Calculations on tetragonal Li₃Fe₅S₈ (P4̄) with DFT-r2SCAN yield a net magnetization of 0.19 μ_B/atom.
Calculations on NaMnF3 (I4/mcm) with r²SCAN+U yield a net magnetization of 0.00 μ_B/atom.
With DFT-r2SCAN, we obtain for rhombohedral NiSnF₆ (R3̄) a net magnetization of 0.00 μ_B/atom.
With DFT-r2SCAN, we obtain for orthorhombic Be₂PN₃ (C222₁) a net magnetization of 0.00 μ_B/atom.
Calculations on B19 Mg₀.₅Cd₀.₅ with r²SCANh yield a net magnetization of 0.00 μ_B/atom.
With DFT-r2SCAN, we obtain for CdTiTeO6 (P312) a net magnetization of 0.00 μ_B/atom.
With DFT-PBE, we obtain for rhombohedral Th₂Co₁₅Cu₂ (R3̄m) a net magnetization of 1.07 μ_B/atom.
With r²SCAN+rVV10, we obtain for triclinic AlSb₂Te₂Cl₄ (P1̄) a net magnetization of 0.00 μ_B/atom.
Calculations on monoclinic CaTiN₂ (P2/c) with DFT-r2SCAN yield a net magnetization of 0.00 μ_B/atom.
Calculations on CsCuNpSe2S (Cmcm) with DFT-r2SCAN yield a net magnetization of 0.50 μ_B/atom.
Calculations on trigonal Cu₂ZrBr₆ (P3̄) with optB86b-vdW yield a net magnetization of 0.00 μ_B/atom.
With r²SCAN+rVV10, we obtain for rock-salt KBr (Fm3̄m) a net magnetization of 0.00 μ_B/atom.